DFT (PBEsol) gives a (1 0 0)-oriented Sr₂RuCuO₆ surface (space group I4/m) (10.5 Å film) a density of states within about 0.2 eV of the Fermi level of 0.515 states/eV per atom and a spin polarisation near the Fermi level of 45.26 %.
DFT (PBEsol) gives a (0 1 0)-oriented LaRh₆In₅ surface (space group Cmmm) (13.6 Å film) a density of states within about 0.2 eV of the Fermi level of 0.545 states/eV per atom.